Computed values

Ru (space group P63/mmc), interstitial B paired with interstitial C, 96-site supercell, 1.78 Å apart, sharing 3 host neighbours, B beside 6 Ru, C beside 6 Ru | r2SCAN | change in total relaxation volume on association of the two defects -0.8 Å^3 | largest shift in position of any host atom 0.26 Å | partial charge on boron from Bader analysis 0.16 e | d_min(B-Ru) 2.04 Å | partial charge on carbon from Bader analysis -0.93 e | d_min(C-Ru) 2.02 Å
NiSi (space group Pnma), Pt_Ni–N_Ni pair (with N off-center), MnP type structure, 96-site supercell, 3.45 Å apart, on lattice sites 3.34 Å apart, sharing 1 host neighbour, N beside 3 Si and 1 Ni | r2SCAN | change in total relaxation volume on association of the two defects -0.1 Å^3 | largest shift in position of any host atom 0.48 Å | partial charge on platinum from Bader analysis -1.66 e | d_min(Pt-Si) 2.38 Å | offset Δr(Pt) from the lattice site 0.08 Å | partial charge on nitrogen from Bader analysis -2.19 e